Calculated properties

1. NbTaLi$_2$O$_6$ (#5): RPBE (remark: doubtful: it includes the strain energy of another functional's geometry) mixing energy relative to LiNbO$_3$ and LiTaO$_3$ in the C2/m structure 1.001 meV per atom